With harmonic transition-state theory on rev-vdW-DF2, we obtain for CH3C(C)CH3(a) → CH3C(C)CH2(a) + H(a) on the Al-terminated (110) face of Al3Ti (remark: this method missed its lab check on barriers) a base-10 logarithm of the forward reaction rate constant in s⁻¹ at 200 °C of 2.4, a base-10 logarithm of the forward reaction rate constant in s⁻¹ at 300 °C of 4.3, a base-10 logarithm of the forward reaction rate constant in s⁻¹ at 400 °C of 5.6 and a 300 °C reverse rate constant per site at unit coverages, log10(k/s⁻¹) of 6.4.
With harmonic transition-state theory on r2SCAN+rVV10//rev-vdW-DF2, we obtain for the reaction CH3CH(CH3)OH* → CH3C(CH3)OH* + H* on Rh(111) precovered with 9.9 CO per nm² (1.01 nm² cell) (remark: the same calculation in rev-vdW-DF2 missed its lab check on clean surfaces' barriers; the barrier may be too low, as DFT didn't follow the whole path; the slab's lower magnetic state isn't used; may be too fast, as any rise to the separated fragments isn't counted) a base-10 logarithm of the forward reaction rate constant in s⁻¹ at 200 °C of 6.5, a base-10 logarithm of the forward reaction rate constant in s⁻¹ at 300 °C of 7.7 and a base-10 logarithm of the forward reaction rate constant in s⁻¹ at 400 °C of 8.5.
With harmonic transition-state theory on rev-vdW-DF2, we obtain for the reaction ZrCl4* → ZrCl3* + Cl* on Si-terminated ZrSi2(021) (axes c < a < b) (remark: this method missed its lab check on barriers; the barrier may be too low, as DFT didn't follow the whole path) a base-10 logarithm of the forward reaction rate constant in s⁻¹ at 200 °C of 11.1, a base-10 logarithm of the forward reaction rate constant in s⁻¹ at 300 °C of 11.5, a base-10 logarithm of the forward reaction rate constant in s⁻¹ at 400 °C of 11.8, a 300 °C reverse rate constant per site at unit coverages, log10(k/s⁻¹) of 5.2 and a log10 of the fraction of gas-phase collisions with the surface that lead to reaction at 300 °C of 0.0.
With harmonic transition-state theory on RPBE//rev-vdW-DF2, we obtain for the reaction Al(C2H5)(EtCp)* → Al(EtCp)* + C2H5* on Al/Co-terminated CoAl(110) (remark: the program warned about an electronic state) a base-10 logarithm of the forward reaction rate constant in s⁻¹ at 200 °C of -4.3, a base-10 logarithm of the forward reaction rate constant in s⁻¹ at 300 °C of -1.5 and a base-10 logarithm of the forward reaction rate constant in s⁻¹ at 400 °C of 0.4.
With harmonic transition-state theory on RPBE//rev-vdW-DF2, we obtain for decomposition of adsorbed Al(CH2CHCH2)Cl2 to adsorbed AlCl2 and adsorbed CH2CHCH2 on Al/Rh-terminated RhAl(110) a base-10 logarithm of the forward reaction rate constant in s⁻¹ at 200 °C of 9.1, a base-10 logarithm of the forward reaction rate constant in s⁻¹ at 300 °C of 9.7, a base-10 logarithm of the forward reaction rate constant in s⁻¹ at 400 °C of 10.2, a 300 °C reverse rate constant per site at unit coverages, log10(k/s⁻¹) of 5.2 and a log10 of the fraction of gas-phase collisions with the surface that lead to reaction at 300 °C of -0.4.
Calculations on the reaction Ru(CH3)Cp(CO)2* + O* → Ru(CH3)(CO)2* + cyclo[CH(O)CHCHCHCH]* on Ru(0001) with harmonic transition-state theory on optB88-vdW//rev-vdW-DF2 (remark: the same calculation in rev-vdW-DF2 missed its lab check on barriers; only an estimate, as no saddle converged) yield a 200 °C forward rate constant per site at unit coverages, log10(k/s⁻¹) of -5.5, a 300 °C forward rate constant per site at unit coverages, log10(k/s⁻¹) of -2.2, a 400 °C forward rate constant per site at unit coverages, log10(k/s⁻¹) of 0.2 and a 300 °C reverse rate constant per site at unit coverages, log10(k/s⁻¹) of 1.9.
With harmonic transition-state theory on optB88-vdW//rev-vdW-DF2, we obtain for the surface reaction N(CH3)2(ads) + N2H4(ads) → HN(CH3)2(ads) + NH2NH(ads) on W(110) (remark: the same calculation in rev-vdW-DF2 missed its lab check on barriers) a 200 °C forward rate constant per site at unit coverages, log10(k/s⁻¹) of 8.3, a 300 °C forward rate constant per site at unit coverages, log10(k/s⁻¹) of 9.0, a 400 °C forward rate constant per site at unit coverages, log10(k/s⁻¹) of 9.5 and a 300 °C reverse rate constant per site at unit coverages, log10(k/s⁻¹) of 4.1.
Calculations on the reaction CH2CH* → C2H2* + H* on Si-terminated TaSi2(10-12) with harmonic transition-state theory on r2SCAN+rVV10//rev-vdW-DF2 (remark: the same calculation in rev-vdW-DF2 missed its lab check on barriers) yield a base-10 logarithm of the forward reaction rate constant in s⁻¹ at 200 °C of 5.5, a base-10 logarithm of the forward reaction rate constant in s⁻¹ at 300 °C of 6.8, a base-10 logarithm of the forward reaction rate constant in s⁻¹ at 400 °C of 7.7 and a 300 °C reverse rate constant per site at unit coverages, log10(k/s⁻¹) of 6.2.
With harmonic transition-state theory on r2SCAN+rVV10//rev-vdW-DF2, we obtain for Al(C2H5)2(CH3O)(ads) → Al(C2H5)(CH3O)(ads) + C2H5(ads) on Al3Ta(110) with Al termination (remark: the same calculation in rev-vdW-DF2 missed its lab check on barriers; an earlier saddle may be higher; no saddle, and the path may rise further) a base-10 logarithm of the forward reaction rate constant in s⁻¹ at 200 °C of 11.2, a base-10 logarithm of the forward reaction rate constant in s⁻¹ at 300 °C of 11.8, a base-10 logarithm of the forward reaction rate constant in s⁻¹ at 400 °C of 12.2, a 300 °C reverse rate constant per site at unit coverages, log10(k/s⁻¹) of 13.1 and a log10 of the fraction of gas-phase collisions with the surface that lead to reaction at 300 °C of 0.0.
Calculations on the reaction MoOF4* + Zn* → MoOF3* + ZnF* on Mo(110) with harmonic transition-state theory on r2SCAN+rVV10//rev-vdW-DF2 (remark: the same calculation in rev-vdW-DF2 missed its lab check on barriers; only an estimate, as no saddle converged; further bonds break past the saddle) yield a 200 °C forward rate constant per site at unit coverages, log10(k/s⁻¹) of 10.8, a 300 °C forward rate constant per site at unit coverages, log10(k/s⁻¹) of 11.4, a 400 °C forward rate constant per site at unit coverages, log10(k/s⁻¹) of 11.8 and a 300 °C reverse rate constant per site at unit coverages, log10(k/s⁻¹) of 8.9.
Calculations on MoCl5* + SiI3* -> MoCl4* + SiClI3* on Si-terminated Mo3Si (110) with harmonic transition-state theory on optB88-vdW//rev-vdW-DF2 (remark: the same calculation in rev-vdW-DF2 missed its lab check on barriers) yield a 200 °C forward rate constant per site at unit coverages, log10(k/s⁻¹) of 4.9, a 300 °C forward rate constant per site at unit coverages, log10(k/s⁻¹) of 6.2, a 400 °C forward rate constant per site at unit coverages, log10(k/s⁻¹) of 7.2 and a 300 °C reverse rate constant per site at unit coverages, log10(k/s⁻¹) of 4.2.
Calculations on *CH3C(CH3)OH → *CH3C(CH3)O + *H over Cu(111) with harmonic transition-state theory on rev-vdW-DF2 (remark: this method missed its lab check on barriers) yield a base-10 logarithm of the forward reaction rate constant in s⁻¹ at 200 °C of 12.3, a base-10 logarithm of the forward reaction rate constant in s⁻¹ at 300 °C of 12.7, a base-10 logarithm of the forward reaction rate constant in s⁻¹ at 400 °C of 13.1 and a 300 °C reverse rate constant per site at unit coverages, log10(k/s⁻¹) of 5.6.